Computed values

With HSE06 ΔSCF on r²SCAN geometries, we obtain for a Ga atom (with a share of the trapped electrons; neighbours O at 1.87, 1.88 and 1.93 Å; nearest metal In at 2.95 Å; 3.69 Å from the defect) at interstitial H (charge -1; as a hydroxyl; nearest metals Ga at 2.2 Å, Ga at 2.5 Å, Ga at 2.7 Å, Zn at 2.8 Å and In at 3.0 Å) in non-crystalline InGaZnO4 (remark: not checked against measurements; a learned potential made the glass; metals trap two of the electrons, and in HSE06 such forms are almost never as stable as charge +1; includes a lasting rearrangement of the glass; without the cell's charged background, about 0.2 eV higher per unit of positive charge) a Ga 2p XPS binding energy shift vs. the mean over Ga atoms in the defect-free film of -0.53 eV.